First-principles data

Within r²SCAN, tetragonal SrAg2Zn2 in I4/mmm is found to have a color coordinate L* of 91, a CIELAB a* of -3, a b* value of 0.00 and a C* value in CIELAB color space of 3.